Calculated properties

With r²SCAN, we obtain for the (103) facet of Sr2Cu2ZnO2S2 (I4/mmm) (terminated by half a plane of ZnO, with Sr beneath) a surface formation energy of 0.74 J m⁻².
Calculations on a random alloy of Ni0.75Mn0.25MoO4 (P2/c) with r2SCAN+U yield an average magnitude of the local Ni spin moment (atomic spheres) of 1.69 μ_B and an average magnitude of the local Mn spin moment (atomic spheres) of 4.04 μ_B.
With r2SCAN with HSE06 band edges, we obtain for substitutional N on the O site (N_O) in yttrium scandium oxide (Y3ScO6) (R-3) (Wyckoff position 18f (0.03, 0.21, 0.4), at the chemical potential limit most favorable to the defect) a defect formation enthalpy with the Fermi energy at midgap of 1.64 eV.
Calculations on manganese gallium selenide (Mn2Ga2Se5) (P-3m1) with r2SCAN+rVV10 yield a layer thickness z_max − z_min from atomic coordinates of 12.73 Å, a layer strain upon isolation from the bulk of 0.0 %, a bulk interlayer spacing of 15.99 Å and a nearest atom-pair distance across the interlayer gap of 3.95 Å.